DFT results

compound; space group; system; functional; valence band maximum below the vacuum level [eV]
Cs4SiTe4; P-43m; (100) surface; r2SCAN meta-GGA; 3.55
Li4SbN3; Ibca; (010) surface; r2SCAN meta-GGA; 3.12